Simulation summary

Calculations on a Co-on-Si substitution in zincblende GeSi (F-43m, No. 216) with r2SCAN with HSE06 band edges (remark: unreliable, as a larger cell changes the relaxation energy greatly; this method missed its lab check on levels) yield an average phonon energy for electron capture in charge state 0 of 32 meV.